| Compound | Symmetry | System | Method | Remark | Result |
|---|---|---|---|---|---|
| monoclinic Pt2Ni3Al5 | P2/m, No. 10 | (110) surface plane, 8.2 Å thin film | PBEsol | - | work function 4.60 eV |
| monoclinic CaPdZn2Ge | C2, No. 5 | Al_Zn defect (5-fold site), 1 in every 10 substituted | r2SCAN | - | substitution energy -0.35 eV |
| monoclinic Ba3Zn4Ge2 | C2/m, No. 12 | V_Ba^{×} defect (site 2 of 2), calculated in a cell of 27 atoms | r2SCAN+SOC | - | density of states within about 0.4 eV of the Fermi level 0.497 states/eV per atom |
| BaCoP2O7 | P-1 | Sn substituting for P (site 2 of 2), 1 in 8 | r2SCAN+rVV10 | - | net spin moment of the cell 13 μB; largest spin moment on one atom 2.864 μB |
| monoclinic FrRbCu2Te2 | Cm, No. 8 | Mn_Cu defect (site 1 of 2), 1 in every 12 substituted | HSE06 | - | lattice constant a 14.61 Å; lattice constant b 4.464 Å; lattice constant c 6.836 Å; mean distance from the doped site to its 5 nearest neighbours 2.715 Å; change in volume per atom 1.316 % |
| Li4WO5 | P-1 | Co substituting for Li (site 2 of 5), 1 in 16 | EV93 | - | net spin moment of the cell 2 μB; largest spin moment on one atom 2.084 μB |
| tetragonal Ti6CuNi | P4/mmm, No. 123 | - | SG4 | - | density of states within about 0.4 eV of the Fermi level 1.162 states/eV per atom |
| tetragonal Tl2CuNiF6 | P4/mmm, No. 123 | V_Tl^{×} defect, calculated in a cell of 30 atoms | r2SCAN | not the ground state | largest spin moment on one atom 1.812 μB |
| AgAlTe2 | I-42d | Cd substituting for Al, 1 in 8 | r2SCAN | - | substitution energy 0.99 eV |
| Mg9Si5 | P63/m | Au substituting for Si (site 3 of 3), 1 in 10 | PBEsol | - | density of states within about 0.4 eV of the Fermi level 0.234 states/eV per atom |
| trigonal Nb3MoAl2C2 | P3m1, No. 156 | Ta_Nb defect (site 1 of 3), 1 in every 12 substituted | rev-vdW-DF2 | doubtful: it includes the strain energy of another functional's geometry | substitution energy -0.05 eV |
| tetragonal TaCu2Zn3 | P4/mmm, No. 123 | - | PBEsol | - | lowest optical phonon at the zone centre (negative if imaginary) 92.25 cm⁻¹ |
| orthorhombic yttrium orthochromite | Pnma, No. 62 | (001) surface plane, 7.8 Å thin film | r2SCAN | not the ground state | largest spin moment on one atom 2.819 μB |
| Y3InS | Cmcm | - | r2SCAN+SOC | - | density of states within about 0.4 eV of the Fermi level 0.699 states/eV per atom |
| orthorhombic Mg2Pd5Al | Pbam, No. 55 | (100) surface plane, 10.8 Å thin film | r2SCAN | - | work function 4.08 eV |
| V3Ru4Zn | R-3m | (11-20) surface, 8.4 Å film | r2SCAN | - | surface energy 2.68 J/m2 |
| orthorhombic SrGa2Te4 | Cccm, No. 66 | Ba_Sr defect, 1 in every 4 substituted | r2SCAN+SOC | doubtful: it includes the strain energy of another functional's geometry | substitution energy -0.39 eV |
| tetragonal Y5Zn | P4/mmm, No. 123 | - | PET-OMAD-S (machine-learned potential) | - | bulk modulus 41 GPa |
| tetragonal HfTiCrIr | I4/mmm, No. 139 | - | PBEsol | - | bulk modulus 184 GPa |
| IrBiO4 | P-1 | neutral Bi vacancy, 36-atom cell, from the pure elements | optPBE-vdW | doubtful: it includes the strain energy of another functional's geometry | formation energy 4.49 eV |
| trigonal Sr3Al3Ge2NbO14 | P321, No. 150 | - | HSE06 | - | median energy of the optical transitions 11.77 eV |
| cubic Co4AgSe8 | F-43m, No. 216 | - | PET-OMat-S (machine-learned potential) | - | bulk modulus 54 GPa |
| orthorhombic CdHgZn2Te4 | Amm2, No. 38 | Cd_Hg^{×} defect, 32-atom cell, chemical potentials of the pure elements | r2SCAN+rVV10 | - | formation energy -0.71 eV |
| monoclinic In2MnZr2S6 | C2/m, No. 12 | Pb_In defect, 1 in every 6 substituted | MS1 | not the ground state; doubtful: it includes the strain energy of another functional's geometry | substitution energy 0.65 eV |